DFT results

With HSE06 hybrid DFT, we obtain for a film with its surfaces parallel to the (11-20) planes of MgLa2HfO6 (with a thickness of about 11 Å) a computed electronic band gap of 5.2 eV.